{"compound": "Sc/P co-substituted Pca2₁ HfO2 (Sc on 3.12% of cation sites, P on 3.12% of cation sites)", "system": "stress-free, single Hf30ScPO64 special quasirandom structure, lowest-barrier path found without constraints for polarization reversal in 32 formula units", "method": "HSE06 on r2SCAN+rVV10 geometries", "calculated E_gap (at the transition state) [eV]": 5.69}
{"compound": "bare θ-TaN(0001), ending in Ta", "system": "Si atom (in C4H12NSi; bonded to N and 2 C, and to 2 Ta of the surface) of reacted SiMe3(NMe2) (split into C4H12NSi (on Ta), CH2 (on Ta) and H (on Ta)), areal coverage of 1.12 per square nanometer", "method": "RPBE ΔSCF on r2SCAN+rVV10 geometries", "remark": "not checked against measurements; the surface is metastable, as it has a lower form; other products may be lower", "core-level Si 2p3/2 binding-energy shift (relative to Si bonded to N and 3 C in gaseous SiMe3(NMe2), after adding the adsorbate-free surface's work function) [eV]": -0.70}
{"compound": "CH3CH(CH3)OH adsorbate on Rh(111) with an existing adlayer of 1.9 C5H4Me per nm²", "system": "slab cell with a surface area of 1.57 nm²", "method": "r2SCAN+rVV10//rev-vdW-DF2", "remark": "the same calculation in rev-vdW-DF2 missed its lab check on clean surfaces; the slab's lower magnetic state isn't used; the clean surface's cell may differ in width; it binds differently on the clean surface", "adsorption energy penalty vs. the clean surface (positive = weaker binding) [eV]": 0.18}
{"compound": "glassy LaAlO3", "system": "one He atom", "method": "transition-state theory on r2SCAN on r2SCAN+rVV10 geometries", "remark": "not checked against measurements; a learned potential made the glass; uncertain by an order of magnitude or more; a real film may be far more permeable; in some cells the top is approximate, as no saddle converged", "log10 of the permeability coefficient in mol/(m·s·Pa) at infinite dilution and 25 °C, median over 5 simulation cells": -35.2, "log10 of the permeability coefficient in mol/(m·s·Pa) at infinite dilution and 200 °C, median over 5 simulation cells": -27.2, "log10 of the permeability coefficient in mol/(m·s·Pa) at infinite dilution and 400 °C, median over 5 simulation cells": -23.1}
{"compound": "chlorinated m-HfO2(-111), Cl areal density 9.2 × 10¹⁴ cm⁻²", "system": "ligand transfer Cl* + Hdmae → dmae* + HCl (dmae = 2-dimethylaminoethoxide), which hands dmae to a top Hf atom (originally bonded to 4 O and 3 Cl), 1.31 nm² slab cell", "method": "r2SCAN+rVV10", "remark": "not checked against measurements; a far lower form of the product probably exists; includes the strain of a crowded layer", "energy of the separated products relative to the separated reactants [eV]": -0.68, "energy of reaction from the isolated reactants to the adsorbed products, without desorption [eV]": -0.99, "energy to desorb the gaseous product [eV]": 0.31}
{"compound": "a single Bi adatom on Nb(110)", "method": "r2SCAN+rVV10", "nearest-neighbour distance to Nb at the saddle point for the most facile hop [Å]": 2.84, "adatom height at the transition state of the easiest hop, relative to the clean surface's outermost atom [Å]": 2.29, "QTAIM (Bader) charge at the saddle point of the lowest-barrier hop [e]": -0.57, "absolute value of the Hirshfeld-projected spin moment on the adatom, easiest-hop TS [μ_B]": 0.00}
{"compound": "sinoite (Si2N2O)", "system": "oxygen-site fluorine complexed with silicon-site phosphorus (F_O–P_Si), most favourable atomic arrangement for each defect charge", "method": "HSE06", "remark": "the supercell may bias an open shell's anisotropy; not checked against measurements", "rate of change of the formation energy with equibiaxial tensile strain in (001), charge +1, Fermi level at the top of the valence band [meV/%]": -84, "dE_f/dε (uniaxial stress ∥ [100], tensile ε > 0, q = +1, E_F = E_VBM) [meV/%]": -15}
{"compound": "the gas-phase insertion SiHCl3 + GeH2 → GeH3SiCl3", "method": "r2SCAN-D4//ωB97X-D3(BJ)", "remark": "the same calculation in ωB97M-V missed its lab check on activation energies; a lower saddle may exist", "activation enthalpy at 298 K relative to the separated reactants on the singlet surface [kJ mol⁻¹]": -37.6}